First-principles data

gas-phase ion-pair formation e⁻ + MoCpBr → MoBr⁺ + Cp⁻ + e⁻ / B2GP-PLYP-D3(BJ)//ωB97X-D3(BJ) (remark: not checked against measurements) / thermochemical threshold energy at 0 K 10.23 eV
gas-phase ion-pair formation e⁻ + Rh(thd)(CO)2 → Rh(CO)2⁻ + thd⁺ (rearranged) + e⁻, thd: 2,2,6,6-tetramethyl-3,5-heptanedionato / PBE0-D3(BJ)//ωB97X-D3(BJ) (remark: not checked against measurements) / thermochemical threshold energy at 0 K 8.25 eV
the gas-phase dissociative electron attachment e⁻ + YF → Y + F⁻ / B2GP-PLYP-D3(BJ)//ωB97X-D3(BJ) (remark: not checked against measurements; an atom's spin-orbit lowering may be too small) / thermochemical threshold energy at 0 K 3.57 eV
process e⁻ + In(SiCl3)Cl2 → InCl2 + SiCl3⁻ (dissociative attachment, gas phase) / ωB97M-V//ωB97X-D3(BJ) (remark: not checked against measurements) / thermochemical threshold energy at 0 K -0.45 eV
PH2⁺ formation from gas-phase PH2Br (e⁻ + PH2Br → PH2⁺ + Br + 2e⁻) / B2GP-PLYP-D3(BJ)//ωB97X-D3(BJ) (remark: not checked against measurements) / thermochemical threshold energy at 0 K 12.44 eV
gas-phase dissociative ionization e⁻ + AuMe2 → AuMe⁺ + CH3 + 2 e⁻ / B2GP-PLYP-D3(BJ)//ωB97X-D3(BJ) (remark: not checked against measurements) / thermochemical threshold energy at 0 K 10.51 eV
F⁺ fragment ion production via e⁻ + WF(OH) → W(OH) + F⁺ + 2e⁻ in the gas phase / PBE0-D3(BJ)//ωB97X-D3(BJ) (remark: not checked against measurements; a ground state's spin is unsure) / thermochemical threshold energy at 0 K 23.66 eV
neutral loss of AsH3 on electron ionization of gaseous TiCl4(AsH3) (products: TiCl4⁺ + AsH3 + 2 e⁻) / PBE0-D3(BJ)//ωB97X-D3(BJ) (remark: not checked against measurements) / thermochemical threshold energy at 0 K 11.26 eV